{"compound": "LaCI", "space_group": "C2/m, monoclinic", "method": "r²SCAN+rVV10", "ρ [g/cm³]": 5.42, "E_coh per atom [eV atom⁻¹]": 5.57, "Fermi-level density of states [per eV per atom]": 0.32}